Simulation summary

Calculations on LaYIr2As2 in Pmm2 (2 + 2 superlattice) with MS0 yield a calculated bandgap of 0.00 eV.